Crystal	Case	Theory	Remark	Adsorption energy for molecular (undissociated) adsorption, negative if favorable [eV]
amorphous Si3N4 with 4.3 NH2 and 4.3 NH per nm²	hexamethyldisilazane adsorbed, 1.16 nm² cell	rev-vdW-DF2//r²SCAN+rVV10	not checked against measurements; one patch of a glass that a learned potential made; the slab has a lower form	-0.74
a-SiO<sub>2</sub> slab with 4.1 surface OH per nm²	MoO2Cl2 adsorbed on a full inhibitor layer of 1,3-diisopropylimidazol-2-ylidene (bound by IiPr + H* → C9H17N2*; 0.7 per nm²), 1.45 nm² surface unit cell	rev-vdW-DF2//r²SCAN+rVV10	not checked against measurements; one patch of a glass that a learned potential made; the slab has a lower form	-1.30
bare Ru(0001) slab	tricarbonyl(trimethylenemethane)ruthenium adsorbed on a full inhibitor layer of (dimethylamino)trimethylsilane (bound by SiMe3(NMe2) → SiC5H14N* + ½ H2; 1.9 per nm²), less one molecule per cell,, 1.57 nm² surface unit cell	rev-vdW-DF2//r²SCAN+rVV10	not checked against measurements	-3.33
amorphous HfO2 with 6.7 OH per nm²	p-toluidine adsorbed, 1.19 nm² cell	ωB97M-V//r²SCAN+rVV10	not checked against measurements; one patch of a glass that a learned potential made	-1.66
a-Al<sub>2</sub>O<sub>3</sub> slab with 7.2 surface OH per nm²	MoO2Cl2 adsorbed on a full inhibitor layer of tris(dimethylamino)(methyl)silane (bound by SiMe(NMe2)3 + H* → SiC5H15N2* + C2H7N; 1.8 per nm²), less one molecule per cell,, 1.11 nm² surface unit cell	HSE06-D3(BJ)//r²SCAN+rVV10	not checked against measurements; one patch of a glass that a learned potential made; the slab has a lower form	-1.54
clean (100) surface of TiN	bis(ethylcyclopentadienyl)ruthenium adsorbed on a full inhibitor layer of pyridine (bound by pyridine → C5H4N* + ½ H2; 4.5 per nm²), 1.78 nm² surface unit cell	rev-vdW-DF2//r²SCAN+rVV10	not checked against measurements	-0.60
bare Cu(111)	chlorotrimethylsilane adsorbed, 0.88 nm² cell	RPBE//r²SCAN+rVV10	not checked against measurements	0.39
bare W(110) slab	bis(cyclopentadienyl)dimethylhafnium adsorbed on a full inhibitor layer of butanethiol (bound by BuSH → C4H9* + S* + ½ H2; 2.7 per nm²), less one molecule per cell,, 1.48 nm² surface unit cell	rev-vdW-DF2//r²SCAN+rVV10	not checked against measurements	-1.10
Cu<sub>2</sub>O(100) with a bridging OH density of 5.6 nm⁻², as a model of the native oxide on Cu	Hf(NO3)4 adsorbed, 1.43 nm² surface unit cell	optB88-vdW//r²SCAN+rVV10	not checked against measurements	-1.72
bare (001) face of TiSi<sub>2</sub> in the C54 structure (Strukturbericht notation)	Hf(NO3)4 adsorbed, 1.57 nm² surface unit cell	rev-vdW-DF2//r²SCAN+rVV10	not checked against measurements; a lower, reacted state exists; a structure isn't fully relaxed; includes a rearrangement of the surface; its electronic state is in doubt; the slab has a lower form	-3.59
bare Mo(110) slab	MoCl5 adsorbed on a full inhibitor layer of acetic acid (bound by AcOH → C2H3O* + O* + ½ H2; 3.9 per nm²), 1.54 nm² surface unit cell	optB88-vdW//r²SCAN+rVV10	not checked against measurements	-2.01